Q: What does GFN1-xTB (tight binding) give for SnSi₃ (P3m1, no. 156) (-0.8% isotropic strain within the (0001) plane)?
A: The E_strain is 1.435 meV atom⁻¹ and the mean in-plane stress (negative in compression) is -1.211 GPa.

Q: What does PET-OMat-S (machine-learned potential) give for Ag₅NiSn₂ (Pmmn, no. 59) (+1.6% (100) biaxial strain, out-of-plane dimension fixed)?
A: The E_strain is 4.613 meV atom⁻¹ and the mean in-plane stress (negative in compression) is 2.449 GPa.

Q: What does GFN1-xTB (tight binding) give for GeSnSi4N8 (P1) (+1.2% uniaxial strain along [100])?
A: The E_strain is 1.169 meV atom⁻¹ and the uniaxial stress σ (positive in tension) is 2.784 GPa.

Task: estimate the rigid-ion Morse (force field) result for MgZn₃O₄ (Cm, no. 8) (-1.5% isotropic strain within the (100) plane).
Answer: E_strain 3.019 meV atom⁻¹ and mean in-plane stress (negative in compression) -2.831 GPa

Q: What does DFT-PBE give for BaLaGaO₄ (I4mm, no. 107) (uniaxial [001] strain of -3%)?
A: The E_strain is 5.482 meV atom⁻¹ and the uniaxial stress σ (positive in tension) is -4.182 GPa.

Task: estimate the PET-OMat-S (machine-learned potential) result for BaCd2P2 (P-3m1) (+0.8% biaxial strain in the (0001) plane).
Answer: E_strain 1.049 meV atom⁻¹ and mean in-plane stress (negative in compression) 0.785 GPa

Task: estimate the DFT-PBEsol result for a nanosheet of HfSe₂ (uniaxially strained in-plane by +0.8%, normal to a shortest lattice vector).
Answer: E_strain 0.500 meV atom⁻¹ and 2D uniaxial stress σ (positive in tension) 0.556 N/m

Q: What does PET-MAD-S 1.6 (machine-learned potential) give for TiVSi₄ (Amm2, no. 38) (+1.2% isotropic strain within the (001) plane)?
A: The E_strain is 4.359 meV atom⁻¹ and the mean in-plane stress (negative in compression) is 4.309 GPa.

Task: estimate the SevenNet-l3i5+D3(BJ) (machine-learned potential) result for a nanosheet of MoW₃S₂Se₆ (strained +2% along both in-plane axes).
Answer: E_strain 10.83 meV atom⁻¹ and mean in-plane stress (σxx + σyy)/2 (negative in compression) 2.719 N/m

Q: What does GFN1-xTB (tight binding) give for Ni₈GeSi₇ (Cm, no. 8) (-1.6% isotropic strain within the (001) plane) (remark: doubtful: it relaxed to a cell whose proportions differ from the given one's by over 8%)?
A: The E_strain is 0.936 meV atom⁻¹ and the mean in-plane stress (negative in compression) is -1.219 GPa.

Q: What does MACE-MPA-0 (machine-learned potential) give for rock-salt WC (-1.5% (110) biaxial strain, out-of-plane dimension fixed)?
A: The E_strain is 12.69 meV atom⁻¹ and the mean in-plane stress (negative in compression) is -14.50 GPa.

Q: What does GFN1-xTB (tight binding) give for W₂SSe₃ (P3m1, no. 156) (uniaxial [11̄00] strain of -1.5%, laterally clamped)?
A: The E_strain is 2.512 meV atom⁻¹ and the uniaxial stress σ (positive in tension) is -2.991 GPa.